Calculated properties

1. indium phosphide (F4̄3m), In-site B impurity at the Lomer edge dislocation with P core, Burgers vector 1/2⟨110⟩, line along ⟨110⟩, glide plane (001), core structure: 5/7 ring, one defect per 16.7 Å of line: dielectric-dependent r2SCAN hybrid on r2SCAN geometries (remark: the same calculation in r2SCAN missed its lab check in Si; the crystal between the cell's cores is strongly sheared) defect–dislocation interaction energy at defect charge q = 0, with attraction counted as positive 1.52 eV
2. silicon (Fd3̄m), Al interstitial at the interstitial-type Frank partial dislocation, Burgers vector 1/3⟨111⟩, line along ⟨110⟩, fault plane (111), core structure: 5/7 ring, with every atom fourfold, one defect per 15.4 Å of line: r2SCAN (remark: this method missed its lab check) binding energy to the dislocation (positive = attractive) for a mid-gap Fermi level, charge state -1 at the core and +1 in the bulk 1.52 eV, defect–dislocation interaction energy at defect charge q = +1, with attraction counted as positive 1.32 eV
3. gallium nitride (P6₃mc), interstitial Cu at the threading mixed (a+c) dislocation, slip vector 1/3⟨11-23⟩, slip plane (11̄00), line sense [0001], minimum-energy core found, single defect in a cell 10.4 Å long along the line: HSE06 on r2SCAN geometries (remark: the same calculation in r2SCAN missed its lab check in Si; the core shifts or is rebuilt, so it depends on the defects' spacing; may not be converged with the cell's size) defect–dislocation interaction energy at defect charge q = +1, with attraction counted as positive 3.44 eV
4. Mo (Im-3m), V on Mo's site at the 1/2⟨111⟩ screw dislocation, Burgers vector 1/2⟨111⟩, line along ⟨111⟩, one defect per 8.1 Å of line: RPBE on PBEsol geometries (remark: the same calculation in r2SCAN missed its lab check in other metals; only the best place tried, as it's hardly bound or is repelled) defect–dislocation binding energy, positive for attraction 0.03 eV
5. GaAs (F-43m), Si on Ga's site at the Ga core of the 30° Shockley partial, Burgers vector 1/6⟨112⟩, line along ⟨110⟩, glide plane (111), core structure: glide set, with its core atoms paired along the line, one defect per 16.0 Å of line: dielectric-dependent r2SCAN hybrid on r2SCAN geometries (remark: the same calculation in r2SCAN missed its lab check in Si; includes the potential of a charged line, which depends on the cell) defect–dislocation interaction energy at defect charge q = +1, with attraction counted as positive 0.67 eV
6. Ge (Fd-3m), interstitial Cu at the perfect screw dislocation, Burgers vector 1/2⟨110⟩, line along ⟨110⟩, core structure: glide set, reconstructed with a double period, one defect per 16.1 Å of line: HSE06 on r2SCAN geometries (remark: the same calculation in r2SCAN missed its lab check in Si; the clean core has a lower form, which was corrected for; an electronic state is unsure) defect–dislocation binding energy at EF = EV + 0.17 eV, positive for attraction 0.60 eV, defect–dislocation binding energy at EF = EV + 0.42 eV, positive for attraction 0.67 eV
7. rhodium (Fm3̄m), Rh-site Au impurity at the edge dislocation (b = 1/2⟨110⟩), 1/2⟨110⟩(111) slip system, dislocation line along ⟨112⟩, one defect every 9.3 Å along the dislocation: r2SCAN on PBEsol geometries (remark: this method missed its lab check in other metals) defect–dislocation binding energy, positive for attraction 0.48 eV
8. silicon carbide (P6₃mc), Si-site Al impurity at the basal 90° Shockley partial dislocation with C core, 4H polytype, Burgers vector 1/3⟨1-100⟩, line along ⟨11-20⟩, glide plane (0001), core structure: glide set, with the double-period reconstruction, one defect per 12.3 Å of line: HSE06 on r2SCAN geometries (remark: the same calculation in r2SCAN missed its lab check in Si) defect–dislocation interaction energy at defect charge q = -1, with attraction counted as positive 0.49 eV
9. tungsten (Im3̄m), substitutional Ta (W site) at the 1/2⟨111⟩ dislocation of screw character, 1/2⟨111⟩ dislocation, line along ⟨111⟩, one defect every 8.2 Å along the dislocation: RPBE on PBEsol geometries (remark: the same calculation in r2SCAN missed its lab check; only the best place tried, as it's hardly bound or is repelled) defect–dislocation binding energy, positive for attraction 0.00 eV
10. Cu (Fm-3m), Ta on Cu's site at the 1/2⟨110⟩ edge dislocation, Burgers vector 1/2⟨110⟩, line along ⟨112⟩, glide plane (111), one defect per 8.7 Å of line: RPBE on PBEsol geometries (remark: the same calculation in r2SCAN missed its lab check) defect–dislocation binding energy, positive for attraction 0.21 eV
11. platinum (Fm3̄m), Ti_Pt at the 60° 1/2⟨110⟩ dislocation, 1/2⟨110⟩(111) slip system, dislocation line along ⟨110⟩, one defect every 8.3 Å along the dislocation: PBEsol (remark: the same calculation in r2SCAN missed its lab check in other metals; only the best place tried, as it's hardly bound or is repelled) defect–dislocation binding energy, positive for attraction -0.01 eV
12. aluminum (Fm3̄m), interstitial B at the 60° dislocation with Burgers vector b = 1/2⟨110⟩, 1/2⟨110⟩(111) slip system, dislocation line along ⟨110⟩, one defect every 8.5 Å along the dislocation: r2SCAN on PBEsol geometries (remark: this method missed its lab check) defect–dislocation binding energy, positive for attraction 0.72 eV
13. iridium (Fm3̄m), Ag_Ir at the 60° 1/2⟨110⟩ dislocation, 1/2⟨110⟩(111) slip system, dislocation line along ⟨110⟩, one defect every 8.1 Å along the dislocation: PBEsol (remark: the same calculation in r2SCAN missed its lab check in other metals) defect–dislocation binding energy, positive for attraction 0.81 eV
14. ruthenium (P6₃/mmc), substitutional Sn on the Ru site at a prismatic ⟨a⟩ edge dislocation, Burgers vector b = 1/3⟨11-20⟩, dislocation line ∥ [0001], glide plane (11̄00), defect spacing along the line 8.5 Å: PBEsol (remark: the same calculation in r2SCAN missed its lab check in other metals) defect–dislocation binding energy, positive for attraction 1.99 eV
15. carbon (Fd3̄m), boron impurity on a carbon site at a pure-edge Lomer dislocation, Burgers vector 1/2⟨110⟩, line along ⟨110⟩, glide plane (001), core structure: 5/7 ring, one defect per 10.1 Å of line: r2SCAN (remark: this method missed its lab check in Si; the crystal between the cell's cores is strongly sheared) defect–dislocation interaction energy at defect charge q = -1, with attraction counted as positive 1.56 eV